First-principles data

- a-HfO2 (6.7 OH/nm²), MoO2Cl2 adsorbed, 1.19 nm² cell: r2SCAN+rVV10 (remark: one patch of a glass that a learned potential made) d_min(Mo_molecule–O_surface) 2.07 Å, d_min(O_molecule–Hf_surface) 2.21 Å, d_min(Cl_molecule–H_surface) 2.14 Å, largest relative Mo–Cl bond length change (elongation) in the adsorbed molecule 9 %, Q_Bader(adsorbate) -0.22 e
- amorphous SiO2 with 4.1 OH per nm², MoOCl4 adsorbed on a full inhibitor layer of trimethoxy(propyl)silane (bound by Si(nPr)(OMe)3 + H* → SiC5H13O2* + CH4O; 2.8 per nm²), less one molecule per cell,, 1.45 nm² cell: r2SCAN+rVV10 (remark: one patch of a glass that a learned potential made; the slab has a lower form) d_min(Mo_molecule–O_surface) 2.70 Å, precursor Mo height relative to the top of the undisturbed layer (highest heavy atom) -2.1 Å, Q_Bader(adsorbate) -0.04 e